Computed values

## HgGa2TeS3 (P1)
r2SCAN+rVV10 results
computed smallest same-k valence-to-conduction gap with SOC: 1.54 eV

## niobium digermanide (P6422)
r²SCAN results
lightness (L*): 81
CIELAB a*: 1
colour coordinate b*: 1
C*ab: 1

## NaNpCl4 (Imma)
r2SCAN+rVV10 shifted to the HSE06 gap results
zero-frequency electronic refractive index: 1.66
high-frequency dielectric constant: 2.76
n at 589 nm: 1.69
birefringence Δn at long wavelengths: 0.078
birefringence (λ = 589 nm): 0.090
Abbe no.: 35

## NbFe4Al intermetallic (F-43m)
r²SCAN results
d ln M/d ln V: 1.56
bulk modulus −V(∂P/∂V): 152 GPa

## Ca3BN3 (P63/m)
r²SCAN results
in-plane (ab) hole effective mass: 3.2 m₀
c-axis hole mass mh,c: 2.7 m₀

## CuInTiS4 (Imma)
r²SCAN results
elastic tensor component C44: 43.5 GPa
elastic tensor component C55: 42.7 GPa
elastic tensor component C66: 25.4 GPa

## potassium vanadium iodide (K2VI5) (C2)
r2SCAN+U+rVV10 results
valence-band separation Ev1 − Ev2 within the VBM spin channel: 0.00 eV

## In4SnBi intermetallic (Pmma)
r²SCAN results
zz component of the Sn electric-field-gradient tensor in its principal axis system: -15.8 ×10²¹ V/m²
tin electric field gradient (EFG) asymmetry parameter: 0.34
zz component of the Bi electric-field-gradient tensor in its principal axis system: -26.4 ×10²¹ V/m²
bismuth electric field gradient (EFG) asymmetry parameter: 0.40
magnitude of the Bi quadrupole coupling constant: 270 MHz
highest pure quadrupole resonance frequency of bismuth: 44.4 MHz